rev-vdW-DF2 gives an ordered monolayer of the phosphonic acid C4H11O3P (R-PO(OH)2 → RPO3H* + ½ H2, R = butyl) on bare RuAl(110) (3.19 molecules per nm², 2 per cell) (remark: r2SCAN+rVV10's magnetism here may be an artefact) a number of gauche defects in the tails of 0 per cell, a mean number of adsorbate–substrate bonds of 2 per molecule, a mean d(O_mol–Al_surf) of 1.89 Å and a mean d(O_mol–Ru_surf) of 2.23 Å.
rev-vdW-DF2 predicts that an ordered monolayer of the alcohol C10H5F17O (R-OH → RO* + ½ H2, R = 1H,1H,2H,2H-perfluorodecyl) on adsorbate-free Ni(111) surface (1-molecule cell, 2.75 molecules/nm²) has a number of gauche defects in the tails of 0 per cell, a mean number of adsorbate–substrate bonds of 3 per molecule and a mean d(O_mol–Ni_surf) of 1.95 Å.
rev-vdW-DF2 predicts that an ordered monolayer of the amine C12H27N (R-NH2 → RNH2*, R = dodecyl) on adsorbate-free Nb(110) surface (2-molecule cell, 5.21 molecules/nm²) has a number of gauche defects in the tails of 0 per cell, a mean number of adsorbate–substrate bonds of 1 per molecule and a mean d(N_mol–Nb_surf) of 2.39 Å.
rev-vdW-DF2 gives an ordered monolayer of the alcohol C4H10O (R-OH → RO* + ½ H2, R = butyl) on adsorbate-free Mo(110) surface (1-molecule cell, 3.58 molecules/nm²) a number of gauche defects in the tails of 0 per cell, a mean number of adsorbate–substrate bonds of 3 per molecule and a mean d(O_mol–Mo_surf) of 2.20 Å.
rev-vdW-DF2 predicts that an ordered monolayer of the alcohol C4H10O (R-OH → RO* + H*, R = butyl, H* on a surface anion) on uncovered (0001) surface of the hexagonal phase of La₂O₃ (2-molecule cell, 3.74 molecules/nm²) (remark: includes a rearrangement of the surface) has a number of gauche defects in the tails of 0 per cell, a mean number of adsorbate–substrate bonds of 3 per molecule and a mean d(O_mol–La_surf) of 2.67 Å.
rev-vdW-DF2 predicts that an ordered monolayer of the sulfonic acid C18H38O3S (R-SO3H → RSO3* + H*, R = octadecyl, H* on a surface anion) on clean MgO(100) surface (2-molecule cell, 4.55 molecules/nm²) has a number of gauche defects in the tails of 0 per cell, a mean number of adsorbate–substrate bonds of 2 per molecule and a mean d(O_mol–Mg_surf) of 2.05 Å.
rev-vdW-DF2 predicts that an ordered monolayer of the thiol C18H38S (R-SH → RS* + H*, R = octadecyl, H* on a surface anion) on pristine (110) surface of rutile GeO₂ (3-molecule cell, 4.2 molecules/nm²) (remark: sensitive to the slab's thickness; not every molecule is bonded to the surface; protons moved, so the layer isn't quite the equation's product) has a number of gauche defects in the tails of 1 per cell, a mean number of adsorbate–substrate bonds of 0.67 per molecule and a mean d(S_mol–Ge_surf) of 2.31 Å.
rev-vdW-DF2 predicts that an ordered monolayer of the sulfonic acid C4H10O3S (R-SO3H → RSO3* + ½ H2, R = butyl) on adsorbate-free Ag(111) surface (2-molecule cell, 3.97 molecules/nm²) has a number of gauche defects in the tails of 0 per cell, a mean number of adsorbate–substrate bonds of 3 per molecule and a mean d(O_mol–Ag_surf) of 2.36 Å.
rev-vdW-DF2 predicts that an ordered monolayer of the thiol C12H23F3S (R-SH → RS* + ½ H2, R = 12,12,12-trifluorododecyl) on adsorbate-free Al(111) surface (1-molecule cell, 3.63 molecules/nm²) has a number of gauche defects in the tails of 0 per cell, a mean number of adsorbate–substrate bonds of 2 per molecule and a mean d(S_mol–Al_surf) of 2.44 Å.
rev-vdW-DF2 predicts that an ordered monolayer of the phosphonic acid C12H27O3P (R-PO(OH)2 → RPO3H* + H*, R = dodecyl, H* on a surface anion) on bare tetragonal SrTiO3(001), TiO2-ended (3-molecule cell, 4.95 molecules/nm²) (remark: a proton has passed between the heads, so the equation gives their average form) has a number of gauche defects in the tails of 0 per cell, a mean number of adsorbate–substrate bonds of 1.33 per molecule and a mean d(O_mol–Ti_surf) of 1.98 Å.
rev-vdW-DF2 predicts that an ordered monolayer of the alkyne C12H5F17 (R-C≡CH → RCC* + ½ H2, R = 1H,1H,2H,2H-perfluorodecyl) on adsorbate-free Rh(111) surface (1-molecule cell, 2.3 molecules/nm²) has a number of gauche defects in the tails of 0 per cell, a mean number of adsorbate–substrate bonds of 6 per molecule and a mean d(C_mol–Rh_surf) of 2.18 Å.
rev-vdW-DF2 gives an ordered monolayer of the phosphonic acid C11H26NO3P (R-PO(OH)2 → RPO3H* + H*, R = 11-aminoundecyl, H* on a surface anion) on bare anatase TiO2(101) (5.17 molecules per nm², 2 per cell) (remark: protons moved, so the layer isn't quite the equation's product) a number of gauche defects in the tails of 0 per cell, a mean number of adsorbate–substrate bonds of 1 per molecule and a mean d(O_mol–Ti_surf) of 2.06 Å.
rev-vdW-DF2 predicts that an ordered monolayer of the sulfonic acid C12H26O3S (R-SO3H → RSO3* + ½ H2, R = dodecyl) on bare Ir(111) (3.93 molecules per nm², 1 per cell) has a number of gauche defects in the tails of 0 per cell, a mean number of adsorbate–substrate bonds of 2 per molecule and a mean d(O_mol–Ir_surf) of 2.13 Å.
rev-vdW-DF2 gives an ordered monolayer of the amine C8H19N (R-NH2 → RNH2*, R = octyl) on bare ZrN(100) (4.77 molecules per nm², 1 per cell) a number of gauche defects in the tails of 0 per cell, a mean number of adsorbate–substrate bonds of 1 per molecule and a N_ads–Zr_surf bond distance of 2.45 Å.
rev-vdW-DF2 gives an ordered monolayer of the carboxylic acid C12H22O2 (R-COOH → RCOO* + ½ H2, R = undec-10-enyl) on clean TiN(100) surface (2-molecule cell, 3.2 molecules/nm²) a number of gauche defects in the tails of 0 per cell, a mean number of adsorbate–substrate bonds of 2 per molecule and a mean d(O_mol–Ti_surf) of 2.08 Å.
rev-vdW-DF2 predicts that an ordered monolayer of the thiol C6H5F9S (R-SH → RS* + ½ H2, R = 1H,1H,2H,2H-perfluorohexyl) on adsorbate-free Ta(110) surface (1-molecule cell, 3.26 molecules/nm²) has a number of gauche defects in the tails of 0 per cell, a mean number of adsorbate–substrate bonds of 4 per molecule and a mean d(S_mol–Ta_surf) of 2.59 Å.
rev-vdW-DF2 gives an ordered monolayer of the sulfonic acid C12H26O3S (R-SO3H → RSO3* + H*, R = dodecyl, H* on a surface anion) on bare RuO2(110) (5.1 molecules per nm², 2 per cell) (remark: r2SCAN+rVV10's magnetism here may be an artefact; not every molecule is bonded to the surface; protons moved, so the layer isn't quite the equation's product; without spin, though the layer may be magnetic) a number of gauche defects in the tails of 0 per cell, a mean number of adsorbate–substrate bonds of 1 per molecule and a mean d(O_mol–Ru_surf) of 2.11 Å.
rev-vdW-DF2 predicts that an ordered monolayer of the amine C10H6F17N (R-NH2 → RNH2*, R = 1H,1H,2H,2H-perfluorodecyl) on bare Ti(0001) (2.25 molecules per nm², 1 per cell) (remark: r2SCAN+rVV10's magnetism here may be an artefact; without spin, though the layer may be magnetic) has a number of gauche defects in the tails of 0 per cell, a mean number of adsorbate–substrate bonds of 1 per molecule and a N_ads–Ti_surf bond distance of 2.23 Å.
rev-vdW-DF2 predicts that an ordered monolayer of the thiol C10H5F17S (R-SH → RS* + ½ H2, R = 1H,1H,2H,2H-perfluorodecyl) on adsorbate-free Re(0001) surface (1-molecule cell, 3.05 molecules/nm²) has a number of gauche defects in the tails of 0 per cell, a mean number of adsorbate–substrate bonds of 3 per molecule and a mean d(S_mol–Re_surf) of 2.39 Å.
rev-vdW-DF2 gives an ordered monolayer of the alkene C12H7F17 (Ge-H* + R-CH=CH2 → Ge-CH2CH2R*, R = 1H,1H,2H,2H-perfluorodecyl) on H-passivated Ge(111) surface with one H per top-layer Ge (2-molecule cell, 2.89 molecules/nm²) a number of gauche defects in the tails of 0 per cell, a mean number of adsorbate–substrate bonds of 1 per molecule and a mean d(C_mol–Ge_surf) of 2.01 Å.
rev-vdW-DF2 gives an ordered monolayer of the phosphonic acid C10H6F17O3P (R-PO(OH)2 → RPO3H* + H*, R = 1H,1H,2H,2H-perfluorodecyl, H* on a surface anion) on pristine (110) surface of rutile SnO₂ (2-molecule cell, 1.86 molecules/nm²) (remark: sensitive to the slab's thickness; protons moved, so the layer isn't quite the equation's product) a number of gauche defects in the tails of 0 per cell, a mean number of adsorbate–substrate bonds of 2 per molecule and a mean d(O_mol–Sn_surf) of 2.07 Å.
rev-vdW-DF2 predicts that an ordered monolayer of the carboxylic acid C9H18O2 (R-COOH → RCOO* + ½ H2, R = octyl) on adsorbate-free Pd(111) surface (1-molecule cell, 5.09 molecules/nm²) (remark: r2SCAN+rVV10's magnetism here may be an artefact) has a number of gauche defects in the tails of 0 per cell, a mean number of adsorbate–substrate bonds of 2 per molecule and a mean d(O_mol–Pd_surf) of 2.10 Å.
rev-vdW-DF2 gives an ordered monolayer of the carboxylic acid C19H38O2 (R-COOH → RCOO* + H*, R = octadecyl, H* on a surface anion) on clean AlN(101̄0) surface (2-molecule cell, 4.32 molecules/nm²) a number of gauche defects in the tails of 0 per cell, a mean number of adsorbate–substrate bonds of 1.5 per molecule and a mean d(O_mol–Al_surf) of 1.84 Å.